First-principles data

Formula & Symmetry & Case & Method & Electron affinity (EA) [eV] \\
\hline
In$_4$PAsSb$_2$ & P3m1 & (11-20) surface, 6.6 Å thick & r²SCAN & 4.16 \\